DFT results

glassy InGaZnO4, Zn atom (bonded to 5 O; to 4 O without the defect; 2.65 Å from the defect) at interstitial H (charge -1; as a hydroxyl; nearest metals Zn at 2.1 Å, Ga at 2.4 Å, In at 2.5 Å, Zn at 2.6 Å and Zn at 2.7 Å)
functional: LAK on r²SCAN geometries
remark: such values missed their lab check; a learned potential made the glass; metals trap two of the electrons, and in HSE06 such forms are almost never as stable as charge +1; includes a lasting rearrangement of the glass
C_Q(⁶⁷Zn): -15.6 MHz

H at the coincidence interface of Ir(111) with Ta-terminated WC-type TaN(0001), one solute atom per 1.02 nm², matched at 16:13 surface cells, rotated by 13.9°, TaN strained by 2.7% and 2.7%
functional: r²SCAN
remark: not checked against measurements; an idealized interface, with no sites tried inside the TaN; the host has moments that may be an artifact; the conductor would break within itself first
ΔEFS of an interstitial solute, bulk Ir site to TaN fracture surface (negative if bound): -2.57 eV